CoAg in P-3m1
functional: TM
remark: doubtful: it includes the strain energy of another functional's geometry
formation energy from the elements: 0.25 eV/atom

Mg4MnPd5 in P4/mmm
functional: PBEsol
remark: not the ground state
formation energy from the elements: -0.58 eV/atom

Zr3TiSe8 in P-3m1
functional: rev-vdW-DF2
formation energy from the elements: -1.30 eV/atom

CdGeN2 in Pna21
functional: r2SCAN+SOC
remark: doubtful: it includes the strain energy of another functional's geometry
formation energy from the elements: -0.10 eV/atom

CsRbOsO4 in I-4
functional: r2SCAN
formation energy from the elements: -1.49 eV/atom

BaSr3Ir2O9 in P-3m1
functional: PBEsol
formation energy from the elements: -1.92 eV/atom

ZrS2 in R-3m
functional: SevenNet-l3i5+D3(BJ) (machine-learned potential)
formation energy from the elements: -1.62 eV/atom
observed: ZrS2 (α, P-3m1): formation enthalpy -577.39 kJ/mol, or -1.9948 eV/atom (298 K)

Pb2Sn2SeTe3 in R-3m
functional: PBEsol
formation energy from the elements: -0.36 eV/atom

Na4BaAs2 in R-3m
functional: r2SCAN+SOC
remark: doubtful: it includes the strain energy of another functional's geometry
formation energy from the elements: -0.76 eV/atom

Fe2Ir in C2/m
functional: LDA
remark: doubtful: it includes the strain energy of another functional's geometry
formation energy from the elements: 0.13 eV/atom

hexagonal perovskite BaNiO3
functional: optB88-vdW
remark: doubtful: it includes the strain energy of another functional's geometry
formation energy from the elements: -2.04 eV/atom

Hf3TaSe8 in P2/m, sheet, 1 layer
functional: MS-B86bl
remark: doubtful: it includes the strain energy of another functional's geometry
formation energy from the elements: -1.16 eV/atom

Hf6HgBiPb in P-6
functional: r2SCAN
formation energy from the elements: -0.11 eV/atom

Fe2Ni5 in C2/c
functional: r2SCAN+rVV10
remark: doubtful: it includes the strain energy of another functional's geometry
formation energy from the elements: -0.05 eV/atom

Ag2RhCl6 in R-3, sheet, 1 layer
functional: rVV10
formation energy from the elements: -0.61 eV/atom

Zr2PtSi2 in P4/mbm
functional: PET-OMat-S (machine-learned potential)
formation energy from the elements: -1.03 eV/atom